First-principles data

Formula, Space group, Case, Method, Remark, Result
PbZnS2, P3m1, "neutral Pb vacancy (3-fold site), 32-atom cell, from the pure elements", r²SCAN+rVV10, -, formation energy 3.48 eV
Ga10 Pd1 Sr2, I4/mmm, -, GGA-PBEsol, doubtful, density of states within about 0.4 eV of the Fermi level 0.269 states/eV per atom
C15 ZrCo2, Fd-3m, "zirconium-site lanthanum (LaZr), 1-in-8 replacement", HSE, -, density of states within about 0.4 eV of the Fermi level 0.773 states/eV per atom
double perovskite Ca2FeOsO6, P21/c, "(010) surface, 11.0 Å film", SOGGA, doubtful: it includes the strain energy of another functional's geometry, surface energy 1.33 J/m²
F6 Li1 V1, C2/m, -, HSE, -, shortest distance between two atoms 1.767 Å
Cr1 Ru10 V1, P1, -, GGA-PBEsol, -, volume 13.1 Å³ per atom
Al1 Cu3 Ga4 La2, P-4m2, -, r²SCAN, -, density of states within about 0.4 eV of the Fermi level 0.424 states/eV per atom
Co1 Ga1 Hf1 Rh1 (1 1 0), F-43m, 4.3 Å thin film, MACE-MPA-0 (machine-learned potential), -, surface energy 1.64 J/m²
Ni1 P2 Zr2 (10-10), P63/mmc, 13.0 Å thin film, r²SCAN, -, work function 3.72 eV
Cu1 Lu1 O3 (1 0 0), Pnma, 9.1 Å thin film, HSE, -, electron affinity 5.20 eV
C1 Co1 La1, P21/c, -, r²SCAN, -, shortest distance between two atoms 1.881 Å
Mg2SnGeN4, Pmn21, "In substituting for Sn, 1 in 4", r²SCAN, -, substitution energy 1.68 eV
BaSrHfS4, P21/m, -, MACE-MPA-0+D3(BJ) (machine-learned potential), -, volume 28.4 Å³ per atom
ordered TiPdIn0.5Ga0.5, P-6m2, -, HSE, -, density of states within about 0.4 eV of the Fermi level 0.501 states/eV per atom
Au5 Pt4, I4/mmm, "neutral interstitial hydrogen atom (H(i)), 27-atom simulation cell", rev-vdW-DF2, -, density of states within about 0.4 eV of the Fermi level 0.718 states/eV per atom
Nb5 V1 (1 0 0), C2/m, 14.5 Å thin film, r²SCAN, -, mean distance to the nearest neighbour 2.718 Å; distance between the film's outermost nuclei 12.70 Å; shortest distance between two atoms 2.617 Å
SnGeO4, Pmmm, "(001) surface, 9.8 Å film", r²SCAN, -, electron affinity 5.52 eV
Cl5 Cs2 Tl3 (1 0 0), C2/m, 13.3 Å thin film, PET-OMat-S (machine-learned potential), -, surface energy 0.18 J/m²
PbSn3Te4, Cmmm, "neutral Te-on-Sn antisite (site 2 of 2), 32-atom cell, from the pure elements", HSE, doubtful: it includes the strain energy of another functional's geometry, formation energy 1.84 eV
Mn1 Mo2 Ru2 Ta1, I4/mmm, -, MACE-MPA-0 (machine-learned potential), -, shear modulus (Hill average) 58.31 GPa; Young's modulus (Hill average) 161.8 GPa; highest zone-centre vibration of the computed cell 252.6 cm⁻¹; Poisson's ratio (Hill average) 0.387; longitudinal speed of sound in a polycrystal 5.176 km/s; transverse speed of sound in a polycrystal 2.220 km/s
Pb1 Sn5 Te6, C2/m, -, r²SCAN, -, computed widest gap near the Fermi level 0.223 eV; computed gap between filled and empty levels 0.223 eV
S4 Sn1 Ti1, P-3m1, -, RS-DDH, -, computed widest gap near the Fermi level 0.988 eV; computed gap between filled and empty levels 0.988 eV
As2 In3 P1, Pm, "phosphorus-site sulfur (SP) (site 1 of 2), 1-in-4 replacement", r²SCAN-L, doubtful: it includes the strain energy of another functional's geometry, substitution energy -0.07 eV
Ge1 Hg2 Sn1 Sr3, C2/c, -, SG4, doubtful: it includes the strain energy of another functional's geometry, formation energy -0.55 eV per atom
O4 Pt1 Sn1, C2/m, "2D form, layer number N = 1", r²SCAN+D3(BJ), -, mean electron effective mass 0.66 electron masses
Al1 I1 Se1, C2/m, "selenium-site arsenic (AsSe), 1-in-12 replacement", DFT-LDA, doubtful, net spin moment of the cell 0.000 μB; largest spin moment on one atom 0.000 μB
Au2 Bi3 (0001), P63/mmc, 13.3 Å thin film, GGA-PBEsol, -, surface energy 0.59 J/m²
In8 Ni1 Sc2, P4/mmm, -, HISS, -, density of states within about 0.4 eV of the Fermi level 0.308 states/eV per atom
Cr3 Mo1 Rh4 (1 0 0), I4/mmm, 3.7 Å thin film, r²SCAN, not the ground state; doubtful: it includes the strain energy of another functional's geometry, surface energy 2.36 J/m²
As1 Bi1 La1 Ni2 (1 0 0), P4/nmm, 8.8 Å thin film, GGA-PBEsol, "doubtful: the cells may differ in a second way, such as a distortion that only some of them made, so their differences needn't come from the stated change", work function 3.98 eV
Ba1 In5 Y4 (1 0 1), P4/mmm, 11.1 Å thin film, PET-OMAD-S (machine-learned potential), -, surface energy 0.97 J/m²
Fe3 O4, Amm2, "iron-site zirconium (ZrFe) (site 1 of 2), 1-in-18 replacement", HSE, -, density of states within about 0.4 eV of the Fermi level 0.087 states/eV per atom; spin polarisation near the Fermi level -30.53 %; net spin moment of the cell 4 μB; largest spin moment on one atom 4.080 μB